## phosphosilicate glass (P/Si molar ratio 0.125, simulated as Si32P4O74), reaction Si-O + NH3 → Si-NH2 + H-O of one molecule with one Si-O bond, at one 1.61 Å bond picked as typical, with the attacked Si bonded to 4 O, and the leaving O to 2 Si at an angle of 156° to the bond
r²SCAN+rVV10 results
remark: not checked against measurements; the glass is a bond-switching model
initial-state energy (molecule next to the bond) referenced to the free gas and the bare glass: -0.20 eV

## a-AlN, reaction Al-N + NH3 → Al-NH2 + H-N of one molecule with one Al-N bond, at one 1.84 Å bond picked as typical, with the attacked Al bonded to 4 N, and the leaving N to 4 Al at angles of 85°, 126° and 129° to the bond
PBE0-D3(BJ) on r²SCAN+rVV10 geometries results
remark: not checked against measurements; a learned potential made the glass; other bonds change too; the search is unsure in glasses with a metal; includes a lasting rearrangement of the glass
initial-state energy (molecule next to the bond) referenced to the free gas and the bare glass: 1.85 eV